Calculated properties

compound; space group; case; theory; remark; result; experimental value
LaCuOTe; P4/nmm; -; r2SCAN; -; "minimum Grüneisen parameter of zone-center modes above 50 cm⁻¹ 0.55; Grüneisen parameter γ of the highest Γ-point mode 0.55; dω/dP of the highest-frequency Γ-point mode 3.19 cm⁻¹ per GPa; maximum phonon frequency ω_max at the Gamma point (no NAC) 410 1/cm; pressure shift rate dν/dP of the highest-wavenumber Raman band 4.59 cm⁻¹ per GPa; bulk modulus under hydrostatic pressure 71 GPa"; -
Mg3Cu4Al2; C2/m; -; r2SCAN; -; "G 69 GPa; E 166 GPa"; -
BiSn2Te; R-3m, rhombohedral; -; Meep, on r²SCAN+rVV10; -; "polarization extinction ratio (PER) of the wire grid at 193 nm 18.3 dB; optical transmission through the wire-grid polarizer (WGP) at 193 nm 28 %"; -
NbAl3; Pm-3m; -; r²SCAN+rVV10; -; "crystal density 4.62 g cm⁻³; E_hull (compound itself excluded from the hull) 166 meV/atom; cohesive energy (E_coh) 4.81 eV atom⁻¹; density of states at the Fermi energy 0.49 per eV per atom"; NbAl3 (I4/mmm): density = 4.5 g/cm³
BaGa2GeSe6; P1; elements: Ga and Ge; HSE06; -; lowest Ga–Ge antisite pair formation energy 0.14 eV; -
CoErC; P42/mmc, tetragonal; -; r2SCAN; only rough, in a semimetal; second-largest principal plasma energy ħω_p as a fraction of the largest 1; -
B2 MgY; Pm-3m, cubic; (110)-oriented surface; r2SCAN; -; surface energy 1.05 J m-2; -
Zn2CaP2; P-3m1, trigonal; -; r²SCAN+rVV10; -; "crystal density 4.11 g cm⁻³; E_hull (compound itself excluded from the hull) -105 meV/atom; cohesive energy (E_coh) 3.38 eV atom⁻¹"; -